First-principles data

According to DD-PBE0 on HSE06 geometries, a defect pair of aluminum-site magnesium and aluminum-site yttrium in wurtzite aluminum nitride (charge 0, spin 1/2, about Cs symmetry, nucleus: N with 4 Al at 1.85 to 1.91 Å, 2.8 Å from the atom with the most spin, mean of 2 alike) has an isotropic ¹⁴N hyperfine coupling a of 2.35 MHz, an axial ¹⁴N hyperfine coupling b (A∥ = a + 2b) of 2.65 MHz, a quadrupole coupling eQVzz/h of ¹⁴N of 0.12 MHz and a net spin on the atom (in its Voronoi cell) of 0.045 electrons. At the HSE level, Zn on Ga's site next to Zn on Ga's site in wurtzite GaN in P63mc (charge 0, spin 1, about Cs symmetry, nucleus: N with 3 Ga at 1.92 to 1.94 Å and 1 Zn at 2.02 Å, 3.21 Å from the atom with the most spin, mean of 2 alike) (remark: probably depends on the cell's size) shows an isotropic ¹⁴N hyperfine coupling a of 4.79 MHz, an axial ¹⁴N hyperfine coupling b (A∥ = a + 2b) of 2.90 MHz, a net spin on the atom (in its Voronoi cell) of 0.142 electrons, a net s spin on the atom (in its PAW sphere) of 0.005 electrons and a net p spin on the atom (in its PAW sphere) of 0.103 electrons. According to PBEsol on HSE06 geometries, Ti on Si's site next to interstitial N in 4H-SiC in P63mc (4H polytype, charge +2, spin 1/2, on the quasi-cubic site of Si, about Cs symmetry, nucleus: N with 1 C at 1.26 Å, 1 Si at 1.83 Å and 1 Ti at 2.15 Å, part of the defect and with the most spin) has an isotropic ¹⁴N hyperfine coupling a of 12.3 MHz, an axial ¹⁴N hyperfine coupling b (A∥ = a + 2b) of 23.3 MHz, a quadrupole coupling eQVzz/h of ¹⁴N of 2.36 MHz and a net spin on the atom (in its Voronoi cell) of 0.421 electrons. According to PBEsol on HSE06 geometries, a defect pair of nitrogen-site oxygen and a vacant boron site in h-boron nitride (at the measured lattice, charge -1, spin 1/2, about C2v symmetry, nucleus: N with 3 B at 1.44 to 1.49 Å, 2.47 Å from the atom with the most spin, mean of 2 alike) has an isotropic ¹⁴N hyperfine coupling a of 8.34 MHz, an axial ¹⁴N hyperfine coupling b (A∥ = a + 2b) of 1.38 MHz, a quadrupole coupling eQVzz/h of ¹⁴N of 0.09 MHz and a net spin on the atom (in its Voronoi cell) of 0.022 electrons. At the DD-PBE0 on HSE06 geometries level, a defect pair of oxygen-site nitrogen and zinc-site sodium in wurtzite zinc(II) oxide in P63mc, No. 186 (charge -1, spin 1/2, about C3v symmetry, nucleus: N with 3 Zn at 1.93 Å and 1 Na at 2.30 Å, part of the defect and with the most spin) shows an isotropic ¹⁴N hyperfine coupling a of 25.7 MHz, an axial ¹⁴N hyperfine coupling b (A∥ = a + 2b) of 38.4 MHz, a quadrupole coupling eQVzz/h of ¹⁴N of 5.14 MHz and a net spin on the atom (in its Voronoi cell) of 0.847 electrons. At the r2SCAN on HSE06 geometries level, a defect pair of oxygen-site nitrogen and a vacant magnesium site in rock-salt magnesia (charge +1, spin 1, about Cs symmetry, nucleus: N with 1 O at 1.30 Å and 1 Mg at 2.17 Å, part of the defect and with the most spin) (remark: in a test radical the isotropic part was over 25% off the all-electron value) shows an isotropic ¹⁴N hyperfine coupling a of 58.2 MHz and an axial ¹⁴N hyperfine coupling b (A∥ = a + 2b) of -20.3 MHz. At the PBEsol on HSE06 geometries level, a defect pair of oxygen-site chlorine and oxygen-site nitrogen in baddeleyite (zirconium oxide) (charge +3, spin 1/2, on the O site with 3 Zr at a mean 2.09 Å and the O site with 3 Zr at a mean 2.09 Å, about C1 symmetry, nucleus: N with 1 O at 1.37 Å and 2 Zr at 2.15 to 2.26 Å, part of the defect and with the most spin) shows an isotropic ¹⁴N hyperfine coupling a of 20.8 MHz, an axial ¹⁴N hyperfine coupling b (A∥ = a + 2b) of 34.7 MHz, a quadrupole coupling eQVzz/h of ¹⁴N of -6.26 MHz and a net spin on the atom (in its Voronoi cell) of 0.685 electrons. According to r2SCAN on HSE06 geometries, a defect pair of lanthanum-site aluminum and oxygen-site nitrogen in hexagonal lanthanum(III) oxide in P-3m1, No. 164 (charge 0, spin 1/2, on the O site with 6 La at a mean 2.73 Å, about Cs symmetry, nucleus: N with 5 La at 2.43 to 2.75 Å, part of the defect and with the most spin) (remark: this charge is never the stable one; in a test radical the isotropic part was over 25% off the all-electron value) has an isotropic ¹⁴N hyperfine coupling a of 40.6 MHz and an axial ¹⁴N hyperfine coupling b (A∥ = a + 2b) of 37.0 MHz. At the HSE level, a defect pair of oxygen-site nitrogen and silicon-site phosphorus in zircon (ZrSiO4) (charge -1, spin 1/2, about C1 symmetry, nucleus: N with 1 P at 1.56 Å and 2 Zr at 2.11 to 2.21 Å, part of the defect, 4.37 Å from the atom with the most spin) (remark: this charge is never the stable one) shows an isotropic ¹⁴N hyperfine coupling a of 0.58 MHz, an axial ¹⁴N hyperfine coupling b (A∥ = a + 2b) of 0.07 MHz, a quadrupole coupling eQVzz/h of ¹⁴N of 1.46 MHz, a field-gradient asymmetry η of 0.03 and a net spin on the atom (in its Voronoi cell) of 0.001 electrons. According to r2SCAN on HSE06 geometries, a defect pair of oxygen-site fluorine and oxygen-site nitrogen in anatase (titania) (charge +1, spin 1/2, about Cs symmetry, nucleus: N with 3 Ti at 2.00 to 2.05 Å, part of the defect and with the most spin) (remark: this charge is never the stable one; in a test radical the isotropic part was over 25% off the all-electron value) has an isotropic ¹⁴N hyperfine coupling a of 44.1 MHz and an axial ¹⁴N hyperfine coupling b (A∥ = a + 2b) of 36.3 MHz. According to HSE, a defect pair of oxygen-site nitrogen and hafnium-site tantalum in monoclinic hafnium dioxide (charge -1, spin 1/2, on the O site with 4 Hf at a mean 2.20 Å, about C1 symmetry, nucleus: N with 3 Hf at 2.11 to 2.16 Å and 1 Ta at 2.12 Å, part of the defect, 2.12 Å from the atom with the most spin) has an isotropic ¹⁴N hyperfine coupling a of -2.02 MHz, an axial ¹⁴N hyperfine coupling b (A∥ = a + 2b) of 1.29 MHz, a quadrupole coupling eQVzz/h of ¹⁴N of -0.72 MHz, a field-gradient asymmetry η of 0.73, a net spin on the atom (in its Voronoi cell) of 0.027 electrons and a net s spin on the atom (in its PAW sphere) of -0.001 electrons. According to DD-PBE0 on HSE06 geometries, a defect pair of silicon-site carbon and silicon-site germanium in beta-silicon nitride (charge -1, spin 1/2, about C1 symmetry, nucleus: N with 1 C at 1.44 Å and 2 Si at 1.75 to 1.76 Å, 1.44 Å from the atom with the most spin) has an isotropic ¹⁴N hyperfine coupling a of -3.69 MHz, an axial ¹⁴N hyperfine coupling b (A∥ = a + 2b) of 2.89 MHz, a quadrupole coupling eQVzz/h of ¹⁴N of -3.41 MHz and a net spin on the atom (in its Voronoi cell) of 0.055 electrons. According to PBEsol on HSE06 geometries, a defect pair of nitrogen on the oxygen site and oxygen on the nitrogen site in sinoite (disilicon dinitride oxide) (charge -1, spin 1/2, about C1 symmetry, nucleus: N with 3 Si at 1.73 to 1.74 Å, 2.69 Å from the atom with the most spin) (remark: this charge is never the stable one) has an isotropic ¹⁴N hyperfine coupling a of 8.34 MHz, an axial ¹⁴N hyperfine coupling b (A∥ = a + 2b) of 2.47 MHz, a quadrupole coupling eQVzz/h of ¹⁴N of -1.85 MHz and a net spin on the atom (in its Voronoi cell) of 0.060 electrons.